Computed values

compound & symmetry & case & method & remark & result \\
\hline
rock-salt Al$_{0.67}$Sc$_{0.33}$N with 12.5% Ti substitution and 4.17% compensating cation vacancies (both per cation site) & - & stress-free, one quasi-random Al24Sc16Ti6N48 cell & r2SCAN+rVV10 & - & V per cation 19.07 Å3 \\
second transition state in the aqueous cleavage of the Ge-Si bond of Ge(SiH3)(OH)2-SiH3 (a cluster model of SiGe) by two HF & - & 3 further explicit waters, etchant at 1 mol/L, its parts already together, direct path with no adduct; at this point: 2 H transfers & ωB97M-V/SMD//B3LYP-D4 & - & IAO-derived charge of the germanium center 1.37 e; IAO-derived partial atomic charge on the Si being displaced -0.10 e \\
Al(CH$_3$CH(CH$_2$)CH$_3$)Cl* → AlCl* + CH$_3$CH(CH$_2$)CH$_3$* on the Al/Sc-terminated Al$_3$Sc(111) surface & - & - & harmonic transition-state theory on optB88-vdW//rev-vdW-DF2 & the same calculation in rev-vdW-DF2 missed its lab check on barriers & decadic logarithm of the forward rate coefficient in s⁻¹ at 200 °C 0.4; decadic logarithm of the forward rate coefficient in s⁻¹ at 300 °C 2.6; decadic logarithm of the forward rate coefficient in s⁻¹ at 400 °C 4.1; lg(k$_{rev}$/s⁻¹) at 300 °C, site-normalised, unit coverages 6.4 \\
hydroxylated α-Al$_2$O$_3$(0001) (15.3 nm⁻² bridging OH) with 0.7 nm⁻² adsorbed HCl & - & reaction HCl(g) → HCl(surface, split or whole), 1.37 nm² cell & (RPA+rSE)@PBEsol//r2SCAN+rVV10 & not checked against measurements & coverage-averaged reaction energy, 0 → this coverage -0.82 eV \\
isolated neutral Sr–Zr atom pair & - & lowest electronic state found, spin-unrestricted & scalar-relativistic Hartree-Fock & unlike r2SCAN's & net number of unpaired electrons at 1.1 Å 4; net number of unpaired electrons at 1.2 Å 4 \\
(010) surface of NiSi (indexed in Pnma with b as the shortest axis), initially clean, following adsorption of 14.2 fluorine atoms per nm² & - & 1.13 nm² cell & r2SCAN+rVV10 & a rebuilt layer, which a real surface needn't reach; the starting surface has a lower form & electron work function 6.31 eV; change in work function from the unmodified surface 1.52 eV \\
gaseous AlMe2(OEt)⁻ & - & doublet, anion of: ethoxodimethylaluminium & ωB97X-D3(BJ) & the ion is at best metastable & energy of zero-point vibrations 3.810 eV \\
polar orthorhombic (Pca21) Hf0.5Zr0.5O2 with Lu on 6.25% of the cation sites and compensating vacancies on 1.56% of the O sites & - & (111) film at 0% biaxial strain, one quasi-random Hf15Zr15Lu2O63 cell, single domain, axis 1 the long one and 3 along the polarization as counted from fluorite & LDA & not checked against measurements & elastic tensor component C$_{44}$ 85 GPa; elastic tensor component C$_{55}$ 87 GPa; elastic tensor component C$_{66}$ 123 GPa \\
Heusler Cu$_2$HfAl & - & - & r²SCAN & not checked against measurements & ρ₀λ product (constant mean free path approximation) 11.8 ×10⁻¹⁶ Ω m² \\
WC & #187 & hydrogen trapped by the tungsten vacancy, H next to 1 C & r²SCAN & not checked against measurements & vacancy trapping energy of interstitial hydrogen neglecting zero-point energy (positive when trapping is favorable) 0.89 eV; vacancy trapping energy of interstitial hydrogen with zero-point correction (positive when trapping is favorable) 0.92 eV \\
reaction ZrOCl(g) + e⁻ → ZrCl⁻(g) + O(g) & - & - & r2SCAN-D4//ωB97X-D3(BJ) & not checked against measurements & thermochemical threshold at 0 K 6.93 eV \\
wz-GaN:Zn,Si with 8.33% Zn and 8.33% Si as percentages of all cation sites & - & stress-free, one quasi-random Ga40Zn4Si4N48 cell, uniform polarization reversal through the layered hexagonal structure & HSE06 on r2SCAN+rVV10 geometries & not checked against measurements & polarization switching barrier 462.9 meV per formula unit \\
Sb in place of one Al atom 4.4 Å below the Al/Ir-terminated IrAl(110) surface & - & - & RPBE on rescaled rev-vdW-DF2 geometries & the same calculation in rev-vdW-DF2 missed its lab check on pure metals & energy change on replacing one aluminum atom with antimony drawn from gaseous SbH$_3$ less 3/2 H$_2$, the removed atom going to solid aluminum 2.71 eV \\
reaction Ru(chd)(CO)2* → Ru(CO)2* + chd* on Ru(10-11) & - & chd: 1,3-cyclohexadiene & rev-vdW-DF2 & this method missed its lab check; only an estimate, as no saddle converged & reaction barrier measured from the adsorbed reactant 0.75 eV \\
wz-AlN:Zn,Ti with 8.33% Zn and 8.33% Ti as percentages of all cation sites & - & (0001) film at +3% biaxial strain, one quasi-random Al40Zn4Ti4N48 cell & GGA-PBEsol & not checked against measurements & longitudinal acoustic velocity along c (open circuit) 8.93 km s⁻¹ \\
SiH$_2$I$_2$ adsorbed on CsCl-type RuSi(110) with Ru/Si termination & - & - & r2SCAN+rVV10//rev-vdW-DF2 & the same calculation in rev-vdW-DF2 missed its lab check on binding energies & G$_{ads}$ (harmonic), 10 Pa, 200 °C -0.80 eV; G$_{ads}$ (harmonic), 10 Pa, 300 °C -0.54 eV; G$_{ads}$ (harmonic), 10 Pa, 400 °C -0.27 eV \\
In-Ga-Zn oxide (amorphous, 4:1:1 metal atomic ratio) & - & O atom (bonded to 1 In, 1 Ga and 2 Zn; 2.77 Å from the defect) at an O vacancy holding one H (charge -1; as H on metal; the missing O was bonded to 3 In and 1 Zn; nearest metals Ga at 1.7 Å, In at 1.7 Å, In at 2.5 Å, In at 2.9 Å and Zn at 3.2 Å) & LAK on r2SCAN geometries & such values missed their lab check; a learned potential made the glass; metals trap two of the electrons, and in HSE06 such forms are almost never as stable as charge +1 & ¹⁷O QCC (C_Q) -2.19 MHz \\
amorphous InGaZnO4 (cooled at 270 K/ps) & - & Ga atom (bonded to 5 O; 3.81 Å from the defect) at interstitial H (charge -1; as H on metal; nearest metals Ga at 1.6 Å, Ga at 2.2 Å, In at 2.2 Å, Ga at 2.8 Å and Zn at 3.0 Å) & LAK on r2SCAN geometries & such values missed their lab check; a learned potential made the glass; usually not the lowest form at this charge & C_Q(⁷¹Ga) -18.2 MHz \\
cubic diamond (C) & - & N substitutional & DD-RSH-CAM & this method missed its lab check on levels & free-to-bound emission linewidth at 300 K (hole capture in charge state 0) 0.78 eV \\
gas-phase dissociative electron attachment e⁻ + HfCpF3 → HfF3⁻ + Cp & - & - & ωB97M-V//ωB97X-D3(BJ) & not checked against measurements & thermochemical threshold at 0 K 3.19 eV \\
the gas-phase dissociative electron attachment e⁻ + GeI → Ge⁻ + I & - & - & B2GP-PLYP-D3(BJ)//ωB97X-D3(BJ) & not checked against measurements & thermochemical threshold at 0 K 1.75 eV \\
the aqueous cleavage of the Si-O bond of Si(OH)3-OSi(OH)3 (a cluster model of SiO2) by water (helped by acetic acid) & - & 3 further explicit waters, etchant at 1 mol/L, associative path & ωB97M-V/C-PCM//B3LYP-D4 & this method missed its lab check & Gibbs free energy barrier at 25 °C (largest rise from the reactants or any preceding minimum) 90.5 kJ mol⁻¹; log10 of the Eyring rate constant per bond (s⁻¹) at 25 °C and 1 M etchant -3.1 \\
an isolated pair of neutral Fe and Tl atoms & - & lowest electronic state found, relative to the separate atoms & scalar-relativistic LDA & not checked against measurements; lacks spin-orbit coupling, which matters here & two-body interaction energy at 1 Å separation 177.6 eV; two-body interaction energy at 1.1 Å separation 114.7 eV; two-body interaction energy at 1.2 Å separation 74.92 eV; two-body interaction energy at 1.3 Å separation 48.36 eV; two-body interaction energy at 1.4 Å separation 31.06 eV; two-body interaction energy at 1.5 Å separation 19.37 eV \\
unsupported (100) thin film of fluorite-structured CeO$_2$ (Fm-3m) with 3 cation layers & - & bare & r2SCAN+rVV10 & not checked against measurements & tensile surface stress along the 5.43 Å in-plane lattice vector (compression negative) 0.84 N/m; in-plane surface stress normal to the 5.43 Å lattice vector (positive = tensile) 0.84 N/m; shear surface stress along the 5.43 Å cell edge (absolute value) 0.00 N/m \\
In-Ga-Zn oxide (amorphous, 1:3:2 metal atomic ratio) & - & Ga atom (bonded to 4 O; 3.75 Å from the defect) at an O vacancy holding one H (charge +1; as H on metal; the missing O was bonded to 2 In, 1 Ga and 1 Zn; nearest metals Ga at 1.7 Å, In at 2.1 Å, In at 2.6 Å, Zn at 2.6 Å and Ga at 3.7 Å) & HSE06 on r2SCAN geometries & such values missed their lab check; a learned potential made the glass & C_Q(⁷¹Ga) -17.6 MHz \\
gas-phase dissociative ionization e⁻ + Mo(PhEt)(CO)2 → Mo(CO)2⁺ + PhEt + 2 e⁻ & - & PhEt: ethylbenzene & r2SCAN-D4//ωB97X-D3(BJ) & not checked against measurements & thermochemical threshold at 0 K 10.26 eV \\
initially bare Cu(110), after adsorbing 2.8 I per nm² & - & 0.72 nm² cell & r2SCAN+rVV10 & - & q_I from Bader charge analysis, averaged over added I with 4 Cu in the first coordination shell -0.34 e; mean I-Cu bond length for added I bonded to 4 Cu 2.793 Å \\
amorphous indium-gallium oxide (1:1 In:Ga) & - & In atom (bonded to 6 O; 3.68 Å from the defect) at an O vacancy holding one H (charge -1; as H on metal; the missing O was bonded to 2 In and 1 Ga; nearest metals In at 1.8 Å, In at 2.1 Å, Ga at 2.1 Å, In at 3.7 Å and Ga at 3.7 Å) & HSE06 on r2SCAN geometries & such values missed their lab check, which had only other elements; a learned potential made the glass; metals trap two of the electrons, and in HSE06 such forms are almost never as stable as charge +1 & quadrupole coupling constant C_Q of ¹¹⁵In -161 MHz \\
a-Si$_3$N$_4$ surface bearing 4.3 NH$_2$ groups and 4.3 NH groups per nm² & - & full inhibitor layer of 1,2-ethanedithiol (bound by ethanedithiol + NH2* → C2H5S2* + NH3), 1.16 nm² cell, 3.4 molecules per nm² & ωB97M-V//r2SCAN+rVV10 & r2SCAN+rVV10 missed its lab check on layers' densities and losses; one patch of a glass that a learned potential made; the slab has a lower form; this layer may not form & reaction energy per molecule, averaged over the layer -0.33 eV; re-adsorption reaction energy of the least strongly bound molecule -0.32 eV \\
one extra Ru atom in organosilicate glass (SiCOH) with a 1:1 methyl:Si ratio & - & charge 0, mean over cells' lowest sites & r²SCAN & not checked against measurements; the glass is a bond-switching model & solution energy with bulk ruthenium as the reference state 4.16 eV; formation energy with μ_Ru set to the energy of an isolated Ru atom -2.12 eV \\
In-Ga-Zn oxide (amorphous, 5:1:3 metal atomic ratio) & - & In atom (bonded to 5 O; 2.52 Å from the defect) at interstitial H (charge -1; as a hydroxyl; nearest metals Zn at 2.4 Å, Zn at 2.5 Å, In at 2.5 Å, In at 2.9 Å and In at 3.3 Å) & r²SCAN & such values missed their lab check, which had only other elements; a learned potential made the glass; it may ionize in a larger cell; metals trap two of the electrons, and in HSE06 such forms are almost never as stable as charge +1; includes a lasting rearrangement of the glass & quadrupole coupling constant C_Q of ¹¹⁵In 264 MHz; η$_Q$ 0.63 \\
the reaction SiH2Br* → SiH2* + Br* on Si-terminated hexagonal MoSi2(10-11) & - & - & rev-vdW-DF2 & not checked against measurements; the surface itself rearranges & ΔE$_{rxn}$ (species adsorbed separately) -0.71 eV \\